| Crystal | System | Method | Fraction of the mode's kinetic energy on an N atom 1.93 Å from the defect's Al (smaller fraction of 2 such atoms) | Normalised kinetic energy distribution (KED) weight of the Ga atom contributing less to the mode out of 2 nearby | Angle between the c axis and the displacement of the defect Al atom [degrees] |
|---|---|---|---|---|---|
| hexagonal GaN | substitutional Al impurity at the Ga site neighboring interstitial N, charge -1, C1 symmetry, local vibrational mode: the 8th highest of 8, in a phonon gap | r2SCAN | 0.04 | 0.02 | 23 |